alpha-KGdW2O8; DFT (r2SCAN); volume 13.4 Å³/atom